First-principles data

According to HSE06 ΔSCF on r2SCAN+rVV10 geometries, a surface Si atom (bonded to 4 Si, and to O of the adsorbate; level with the adsorbate-free surface's top heavy atom) beside intact adsorbed EtOH on (2×2) adatom and rest-atom reconstruction of bare Si(111) (surface coverage 0.65 nm⁻²) (remark: the real surface's full reconstruction is left out) has a Si 2p3/2 core ionization energy (relative to the vacuum level of the surface with no adsorbate, calibrated using one experimental peak) of 105.34 eV and a XPS chemical shift of Si 2p3/2 from the substrate component of 1.24 eV.